Computed values

NiSe2Zn (#25) by r2SCAN meta-GGA => formation enthalpy -0.49 eV per atom
BaNi4O8 (#164) by r²SCAN+U => calculated smallest valence-to-conduction band separation at the same k-point 0.25 eV
MgS2Sb2Se2 (#12), (10-1) surface by r2SCAN meta-GGA => specific surface energy 0.15 J/m^2
Al2O3 (#58) by r2SCAN meta-GGA => ρ 3.31 g/cm3, ΔE vs. competing phases 74 meV/atom, cohesive energy 6.38 eV per atom [expt.: Al2O3 (phase not stated): cohesive energy 3076 kJ/mol (298.15 K, enthalpy of atomisation at 298 K); Al2O3 (trigonal, R-3c): density 3.9 g/cm³]
Ti2Ge (I4/mmm) by r2SCAN meta-GGA => logarithmic average phonon frequency ω_log in r2SCAN 19.4 meV, r2SCAN London penetration depth λL in the clean limit 68 nm, intrinsic coherence length ξ0 from r²SCAN 32 nm, relative spread of the superconducting gap Δk across the Fermi surface in r2SCAN 65 %, r2SCAN-calculated λ × mean-squared phonon energy 405 meV²
CrLiNiO8P2 (#51), temperature: 300 by r²SCAN+U => relative weight of four-phonon processes in the scattering of heat-conducting phonons at 300 K (r2SCAN+U Boltzmann transport) 18.6 %, phonon mean free path at 50% cumulative lattice thermal conductivity at 300 K (BTE, r2SCAN+U) 37.0 nm
MgAlB4 (P6/mmm) by r2SCAN meta-GGA => net magnetization 0.00 μB per atom
BrF24In4KP4 (#79) by r2SCAN meta-GGA => formation enthalpy -2.59 eV per atom